When orthorhombic FeCsO2 (space group No. 33) is calculated with r²SCAN+U, the crystal density is 4.61 g/cm³ and the energy above the convex hull of competing phases is 92 meV per atom. When orthorhombic Al9Mn2 (space group No. 63) is calculated with r2SCAN meta-GGA, the site magnetic moment (max.) is 3.22 Bohr magnetons, the μ_0M_s is 0.00 T, the absolute spin polarisation at the Fermi level is 0.00 % and the magnetic energy difference ΔE = E_other − EFM (lowest-energy other order) is -86 meV per magnetic atom.